{"formula": "CeIN", "sg": "#129", "xc": "r2SCAN+rVV10", "calculated smallest direct gap [eV]": 1.37}
{"formula": "strontium lanthanum oxide (SrLa2O4)", "sg": "#122", "case": "(100)-oriented surface", "xc": "r2SCAN", "E_surf [J/m2]": 0.92}
{"formula": "AsInSe3Zn3", "sg": "#25", "xc": "HSE06", "volume per atom [A^3/atom]": 24.6}
{"formula": "K7NaSn2Ge6", "sg": "Pa-3", "xc": "r2SCAN", "net magnetization [μB per atom]": 0.00}
{"formula": "Mo-Ga-Al compound Mo4Ga3Al17", "sg": "#150", "xc": "r2SCAN", "net magnetization [μB per atom]": 0.00}
{"formula": "Mo2O3", "sg": "P6322", "case": "temperature: 300", "xc": "Boltzmann equation in the hybrid HSE06", "remark": "relaxed again to an a axis 7% shorter than its try's", "average frequency-normalised phonon broadening at 300 K at the HSE06 level [%]": 1.0, "proportion of lattice thermal conductivity due to interband phonon tunnelling at 300 K (Boltzmann transport, HSE06) [%]": 2.26}
{"formula": "4H-AlN", "sg": "P63mc", "xc": "HSE06", "lattice contribution to the a-axis thermal conductivity at 300 K (HSE06 + BTE) [W/m-K]": 258.24, "κ_L along b at 300 K (BTE, HSE06) [W/m-K]": 258.24, "lattice thermal cond. κ_latt ∥ c (T = 300 K, HSE06, Boltzmann eq.) [W/m-K]": 200.88, "Λ at κ_cum/κ_L = 0.5 (HSE06 phonon BTE, 300 K) [nm]": 181.7, "κ_L,avg (300 K, isotopically pure, BTE, HSE06) [W/m-K]": 239.48, "proportion of heat-carrying phonon scattering due to 4-phonon interactions at 300 K (Peierls-Boltzmann equation, HSE06 hybrid functional) [%]": 1.8, "experimental value": "AlN (wurtzite, P63mc): thermal conductivity = 180 W/(m K) (ceramic)"}
{"formula": "thallium manganese oxide (Tl3MnO4)", "sg": "#173", "xc": "PBEsol with ACBN0's U's", "average p-shell U value of the most electronegative anion from the ACBN0 functional [eV]": 6.0}
{"formula": "platinum titanium oxide (Pt2TiO6)", "sg": "#34", "xc": "r2SCAN", "calculated bandgap [eV]": 0.67}
{"formula": "CuSbSeTe", "sg": "#62", "case": "temperature: 600, bands: hse06, carriers: holes, doping: 19", "xc": "AMSET without the carriers' screening of phonons (r2SCAN's bands fitted to HSE06's, with spin-orbit coupling)", "μ_h (AMSET, 600 K) [cm²/(V s)]": 16, "AMSET-calculated p-type mobility at 600 K along the axis with the second-highest mobility [cm²/(V s)]": 15, "Fröhlich scattering fraction for holes in the impurity-free crystal at 600 K [%]": 95, "Fröhlich scattering rate for holes in the pristine material at 600 K [per ps]": 96.7, "AMSET-calculated mobility at 600 K for a hole concentration of 10¹⁹ cm⁻³ [cm²/(V s)]": 15, "AMSET electrical conductivity at 600 K for a hole concentration of 10¹⁹ cm⁻³ [S/cm]": 24}
{"formula": "α-Ga2O3", "xc": "HSE06", "calculated bandgap [eV]": 4.62, "experimental value": "band gap = 5.1 eV (α, corundum)"}
{"formula": "Ba3AgBi4O12", "sg": "Im-3m", "xc": "r2SCAN, from the optical spectrum", "intraband plasma energy ħω_p [eV]": 3.94}
{"formula": "(012)-oriented As2Cs2O16SnTiW2 surface", "sg": "#1", "xc": "r2SCAN", "E_surf [J/m2]": 0.43}
{"formula": "F4S", "sg": "#43", "xc": "HSE06", "calculated bandgap [eV]": 6.55}
{"formula": "BiSb2Te3", "sg": "#164", "xc": "r2SCAN+rVV10", "spectral width of the hyperbolic region [eV]": 0.00, "CIELAB chroma": 2, "L* value": 88, "a*": 0.00, "CIE 1976 colour parameter b*": -2, "total solar absorptance of a smooth, flat surface [%]": 34}
{"formula": "Ga-Al compound Ga4Al", "sg": "#148", "xc": "r2SCAN", "formation energy from the elements [eV per atom]": 0.13}